First-principles data

PBEsol on r²SCAN geometries gives Ga-site Ge at the (0001) ESF in gallium(III) nitride (GaN) [P63mc, #186] (charge state +1) (remark: not checked against measurements) a dopant segregation energy at the site closest to the fault plane, taken from the side of the polar fault with the lower dopant energy, negative values meaning segregation is favored of 0.103 eV and a dopant segregation energy at the most favorable site near the fault, taken from the side of the polar fault with the lower dopant energy, negative values meaning segregation is favored of 0.020 eV.

HSE06 on r²SCAN geometries (VASP) predicts that substitutional Ge on the C site at the (3,1) single Shockley stacking fault on the (0001) plane in silicon carbide (SiC) [P63mc, #186] (4H polytype, Zhdanov stacking sequence running towards the silicon face, in the 0 charge state) (remark: not checked against measurements) has a stacking-fault segregation energy (site closest to the fault plane, bulk k-site reference, negative if favorable) of 0.009 eV and a minimum segregation energy over sites near the fault (with respect to the cubic site in the bulk, negative for attraction) of -0.001 eV.